compound & system & functional & remark & result \\
\hline
hydroxylated monoclinic HfO2(-111), with 2.3 terminal OH and 2.3 bridging OH per nm² & surface O atom (bonded to H and Hf, and to S of the adsorbate; accepting an H bond from O; 0.1 Å above the adsorbate-free surface's top heavy atom) beside intact adsorbed SF4, coverage 0.76 per nm² & r2SCAN+rVV10 & partly dissociated, with a bond stretched by over 18%; at best metastable, as a reacted form is lower & interatomic distance between bonded O and H atoms 0.97 Å; interatomic distance between bonded O and Hf atoms 2.18 Å; O–S bond length to the adsorbate 2.04 Å; H···acceptor distance of the hydrogen bond accepted from O 2.07 Å \\
hydroxylated anatase TiO2(001), with 4.7 terminal OH per nm² & surface O atom (bonded to H and 2 Ti; 0.8 Å below the adsorbate-free surface's top heavy atom) beside intact adsorbed BuPO3H2, coverage 0.78 per nm² & r2SCAN+rVV10 & the real surface's full reconstruction is left out & interatomic distance between bonded O and H atoms 0.97 Å; smallest bonded O–Ti distance 1.91 Å; maximum O–Ti bond length 2.59 Å \\